First-principles data

scalar-relativistic r²SCAN run on isolated neutral Mo–In atom pair, best candidate found for the electronic ground state finished: energy difference ΔE between the second-lowest and lowest electronic configurations found at a separation of 0.8 Å = 0.48 eV, energy difference ΔE between the second-lowest and lowest electronic configurations found at a separation of 0.9 Å = 0.41 eV, energy difference ΔE between the second-lowest and lowest electronic configurations found at a separation of 1 Å = 0.31 eV, energy difference ΔE between the second-lowest and lowest electronic configurations found at a separation of 1.1 Å = 0.32 eV, energy difference ΔE between the second-lowest and lowest electronic configurations found at a separation of 1.2 Å = 0.46 eV, energy difference ΔE between the second-lowest and lowest electronic configurations found at a separation of 1.3 Å = 0.38 eV